Calculated properties

At the r2SCAN+rVV10 level, the point defect Te(Ta) in barium lanthanum tantalum oxide (Ba₂LaTaO₆) (R3̄) (1 in 4) (remark: doubtful: it includes the strain energy of another functional's geometry) shows a substitution energy of 7.93 eV. According to DFT-PBEsol, the point defect Pb(In) in intermetallic MgRh₃In₂ (P3̄m1) (1 in 12) has a substitution energy of 0.83 eV. At the MACE-MPA-0 (machine-learned potential) level, the point defect Er(La) in orthorhombic perovskite LaGaO₃ (1 in 8) shows a substitution energy of 0.09 eV. According to SOGGA11, the point defect Ag(Ge) (site 2 of 2) in HfGe₃O₈ (P2/m) (1 in 12) (remark: doubtful: it includes the strain energy of another functional's geometry) has a substitution energy of 6.75 eV. At the r2SCAN+SOC level, the point defect Hf(Ta) (site 1 of 2) in intermetallic Ta₃Mo₁₃ (Amm2) (1 in 6) (remark: doubtful: it includes the strain energy of another functional's geometry) shows a substitution energy of 0.32 eV. According to BEEF-vdW, Sn substituting for Nb in C15 NbCr2 (Fd-3m) (1 in 8) has a substitution energy of 0.25 eV. According to DFT-r2SCAN, the point defect Ti(Zr) in intermetallic ZrCuGa (F4̄3m) (1 in 8) has a substitution energy of 0.62 eV. According to DFT-HSE06, vanadium replacing silver in wurtz-stannite Ag₂CdGeS₄ (1 in 8) (remark: doubtful: it includes the strain energy of another functional's geometry) has a substitution energy of -0.24 eV. According to rMS-RPBEl, the point defect Pt(In) in B1 InAs (1 in 16) (remark: doubtful: it includes the strain energy of another functional's geometry) has a substitution energy of -0.93 eV. At the DFT-r2SCAN level, the point defect Ge(Al) in intermetallic NbCo₃Al₂ (P4/mmm) (1 in 8) shows a substitution energy of 0.67 eV. At the DFT-HSE06 level, Sn substituting for In (site 2 of 5) in In5Al2PAs6 (Imm2) (1 in 10) (remark: doubtful: it includes the strain energy of another functional's geometry) shows a substitution energy of 1.38 eV. According to DFT-r2SCAN, the point defect O(N) (site 2 of 3) in Ga₆Al₂N₃As₅ (P1) (1 in 6) (remark: doubtful) has a substitution energy of -2.06 eV. According to DFT-PBEsol, the point defect As(P) (3-fold site) in vanadium nickel phosphide (VNiP) (P6̄2m) (1 in 9) has a substitution energy of 1.24 eV. According to rMS-RPBEl, the point defect Se(P) (site 5 of 5) in Al₆P₅Sb (P3m1) (1 in 15) has a substitution energy of 0.91 eV. At the DFT-HSE06 level, the point defect Zn(Ge) (next to 1 Ge, 4 Hf and 4 Ta) in hafnium tantalum germanide (Hf₂Ta₃Ge₄) (P2₁/c) (1 in 16) shows a substitution energy of 0.35 eV. According to BEEF-vdW, Zr substituting for Hf in HfMnAu4 (P4/mmm) (1 in 4) (remark: doubtful: it includes the strain energy of another functional's geometry) has a substitution energy of -0.06 eV.